{"compound": "calcium ytterbium cobalt germanide CaYbCo4Ge4", "space_group": "Cmmm, #65", "method": "BEEF-vdW", "density of states within about 0.4 eV of the Fermi level [states/eV per atom]": 0.583}